According to r2SCAN, GePb₄Sn (#8) has an average nearest-neighbor distance at the 4-coordinate Pb site of 2.946 Å.

At the r2SCAN level, Sn5GePb4 (Cm) shows an average nearest-neighbor distance at the 4-coordinate Pb site of 2.883 Å.